Crystal; Case; Theory; Remark; Al 2p3/2 binding energy (referenced to the vacuum level of the adsorbate-free surface, calibrated to one measured line) [eV]
AlN(0001), with three F for every four top Al atoms; "surface Al atom (bonded to 3 N, and to O of the adsorbate; 1.8 Å below the adsorbate-free surface's top heavy atom; Al-N 1.86 to 1.88 Å, Al-adsorbate O 1.93 Å) beside intact adsorbed acetylacetone (enol), coverage 1.00 per nm²"; r2SCAN ΔSCF on r2SCAN+rVV10 geometries; "its lab check passed, but had no case like this; the slab has an unscreened polarization field; the slab's own field lowers the top's lines by roughly 0.55 eV against the substrate's; its calibration, in a metal, may not carry over; a bond of the surface opens"; 80.50